## Rh in place of one Ir atom 4.4 Å below the Ir(111) surface
rev-vdW-DF2 results
h_Rh above the clean-surface top atomic plane: -4.40 Å
off-site displacement of Rh: 0.01 Å
closest rhodium–iridium contact distance: 2.72 Å
q_Bader(Rh): 0.10 e
maximum displacement of the host atoms: 0.01 Å

## substitutional Rh at the Co site 3.8 Å below the Si-terminated CoSi2(111) surface
rev-vdW-DF2 results
h_Rh above the clean-surface top atomic plane: -3.75 Å
off-site displacement of Rh: 0.03 Å
closest rhodium–silicon contact distance: 2.42 Å
q_Bader(Rh): -1.59 e
maximum displacement of the host atoms: 0.18 Å